Computed values

Task: estimate the DFT (PBE) result for Ge5B2O9Te4 (P1).
Answer: volume per atom 36 Å³/atom